| crystal | space group | case | theory | result | measured |
|---|---|---|---|---|---|
| Rb2NiF6 | Fm-3m | - | HSEsol | computed electronic band gap 4.40 eV | - |
| anatase titanium(IV) oxide | I4_1/amd | at 7.5 gigapascals | GGA-PBEsol | ΘD (elastic) 581.7 K | TiO2 (phase not stated) at ambient pressure: Debye temperature 760 K (limit as T approaches 0 K) |
| ZnSe (zinc monoselenide) | - | biaxially strained by -1% in the (001) plane | GGA-PBE | computed minimum direct band gap 1.142 eV | ZnSe (F-43m): band gap 2.7 eV (p-type) |
| Ge2SiC | P-4m2 | biaxially strained by +3% in the (001) plane | GFN1-xTB (tight binding) | volume 18.5 Å³ per atom | - |
| HgZn2S3 | P3m1 | - | HSE06@PBE | computed minimum direct band gap 1.735 eV | - |
| zinc-blende GaSb | F-43m | - | GGA-PBEsol | empirically estimated Vickers hardness 4.661 GPa; longitudinal acoustic velocity (polycrystalline average) 4.084 km/s; transverse elastic wave velocity in the polycrystal 2.353 km/s; ΘD (elastic) 254.6 K | hardness 450 kgf/mm² (zincblende), longitudinal speed of sound 4.26 km/s (298 K), transverse speed of sound 2.52 km/s, Debye temperature 265 K |
| L11 PtCu | R-3m | at 5 GPa | GGA-PBEsol | lattice parameter a 2.687 Å; length of lattice vector c 12.60 Å; ρ 16.36 g/cm^3; average distance from each atom to its closest neighbor 2.610 Å; d_min(Pt–first shell) 2.610 Å; distance from Pt to its farthest first-shell neighbor 2.687 Å | PtCu (hongshiite, R-3m) at ambient pressure: density 15.63 g/cm³; PtCu (L1_1 (rhombohedral, ordered), R-3m) at ambient pressure: a = 2.7, c = 12.9 Å |
| NiIn2 | I4/mcm | - | LDA | volume 17.5 Å³ per atom | - |